## Ca$_{3}$Mg$_{2}$Al$_{7}$, (100)-cut slab, thickness ≈ 14 Å, indices referred to the ordered cell
DFT (PBEsol) results
remark: doubtful: a label or description may not fit the structure that was computed
average DOS within approximately ±0.2 eV of the Fermi level: 0.448 states/eV per atom

## SnSSe (F-43m), (110) surface, 9.4 Å film
DFT (r2SCAN) results
surface energy per unit area: 0.46 J m⁻²

## orthorhombic Zr$_{2}$PtSi$_{2}$Ge (Pmn2$_{1}$)
DFT (r2SCAN) results
average DOS within approximately ±0.4 eV of the Fermi level: 0.330 states/eV per atom

## tetragonal Sc$_{5}$IrPt$_{4}$ (P4/mmm)
PET-OMat-S (machine-learned potential) results
remark: doubtful: the cell is unstable against strain in DFT
K$_{0}$: 138 GPa

## CaIn2Ga2 (I4/mmm)
HISS results
average DOS within approximately ±0.2 eV of the Fermi level: 0.206 states/eV per atom

## monoclinic LiFeAs$_{2}$O$_{7}$ (C2)
PBEsol+SOC results
largest local magnetic moment (spin contribution): 3.994 Bohr magnetons
maximum absolute site-resolved orbital moment m$_{orb}$: 0.017 Bohr magnetons
experiment: ordered moment 4.28 μB (for Fe, incommensurate spiral structure, neutron powder diffraction)

## CaY3, (0001) film, about 11 Å thick ({0001} on the underlying hexagonal axes)
SG4 results
work function Φ: 3.11 eV

## Sc2TiZnN (P4/mmm), neutral H interstitial, 30-atom cell
HISS results
average DOS within approximately ±0.4 eV of the Fermi level: 0.343 states/eV per atom

## SrBiO2Br (P21/m), (110) surface, 10.8 Å film
DFT (r2SCAN) results
E$_{vac}$ − E$_{CBM}$: 2.58 eV

## MnAuZn2 (I-4m2), (100) surface, 8.0 Å film
hybrid DFT (HSE06) results
average DOS within approximately ±0.2 eV of the Fermi level: 0.327 states/eV per atom
spin polarisation in the vicinity of the Fermi level: -25.95 %
largest local magnetic moment (spin contribution): 4.553 Bohr magnetons

## rhombohedral Li$_{7}$TaO$_{6}$ (R3), Pt dopant on a Li site (Pt$_\text{Li}$) (site 1 of 3), 1 of 28 replaced
hybrid DFT (HSE06) results
computed largest eigenvalue gap in the neighborhood of the Fermi level: 2.566 eV
computed HOMO-LUMO energy gap ΔE$_{HL}$: 2.566 eV
total spin moment per cell: 1 Bohr magnetons
largest local magnetic moment (spin contribution): 0.683 Bohr magnetons

## monoclinic Sc$_{2}$In$_{3}$GaN$_{6}$ (C2/m), neutral In monovacancy (V$_\text{In}$) (site 2 of 2), calculated in a cell of 36 atoms
DD-PBE0 results
remark: doubtful: the cells may differ in a second way, such as a distortion that only some of them made, so their differences needn't come from the stated change
computed largest eigenvalue gap in the neighborhood of the Fermi level: 1.060 eV
computed HOMO-LUMO energy gap ΔE$_{HL}$: 0.000 eV